formula & system & method & remark & deuterium kinetic isotope effect (k$_{H}$/k$_{D}$) for the backward reaction at 125 °C & deuterium kinetic isotope effect (k$_{H}$/k$_{D}$) for the backward reaction at 400 °C \\
\hline
Ge dangling bond back-bonded to three O atoms near the GeO$_{2}$/Ge(001) interface & 3.7 Å into the amorphous GeO2 from interface 2, total charge 0, reaction: Ge• + H2O → Ge-OH + H & r2SCAN + harmonic transition-state theory & one path at one site in one model; the released atom ends up bonded, not free; only H's modes are counted; no tunnelling; not checked against measurements & 2.3 & 1.8 \\
O-vacancy defect near the interface between SiO$_{2}$ and Ge(001) & 0.5 Å into the amorphous SiO2 from interface 1, total charge +1, reaction: Si-H-Ge → Si-Ge + H on a nearby anion & r2SCAN + harmonic transition-state theory & one path at one site in one model; the products have a lower arrangement; only H's modes are counted; no tunnelling; not checked against measurements & 4.5 & 2.6 \\